DFT results

Within r²SCAN, for the best-conducting or the mean polarisation, tetragonal AlSn5Sr2 [P4/mmm] is found to have a lowest plasmon energy ħω_p (highest-conductivity or averaged polarization) of 13.05 eV.
monoclinic HgP2PbSe6 [Pc] was studied in r2SCAN, where its theoretical density equals 5.91 g/cm^3, its decomposition energy ΔEd (compound minus competing phases) equals 37 meV per atom and its E_coh equals 2.79 eV per atom.
Within r2SCAN, rhombohedral AlO6SbSr2 [R-3] is found to have an atomic volume of 12 Å^3/atom.
Within r²SCAN+rVV10, monoclinic O5V2 [C2] is found to have a formation energy per atom of -2.5 eV per atom. Experimentally, O5V2 (Pmmn) has a formation enthalpy of -373 kcal/mol (298 K).
Within G0W0@r²SCAN (with r²SCAN's spin-orbit coupling added), monoclinic AsISe [P2_1/c] is found to have a computed direct QP gap (G₀W₀+SOC) of 2.24 eV and a computed ΔEg (direct minus fundamental, SOC-corrected G0W0) of 0.05 eV.
LuAsO4 [I41/amd] was studied in r2SCAN, where its effective mass of electrons equals 0.44 m_0.
Within r²SCAN, of the electrons alone, at long wavelengths, rhombohedral K2O6SbTa [R-3m] is found to have an optical index n of 2.086 and an optical birefringence of 0.014.
tetragonal NaPdTe [P4/nmm] was studied in r2SCAN, where its computed energy gap equals 0.0 eV.
Within r2SCAN, monoclinic CaN2 [C2/c] is found to have a net spin moment of 0.0 μB/atom.
Within r2SCAN, hexagonal Ag5Yb [P6/mmm] is found to have a bulk modulus B of 80 GPa.
tetragonal CuGaMg [P4/nmm] was studied in r2SCAN, where its atomic volume equals 17 Å^3/atom.
Within r²SCAN+rVV10, hexagonal Bi2La3Sb3Ta [P6_3/mcm] is found to have an atomic volume of 28 Å^3/atom.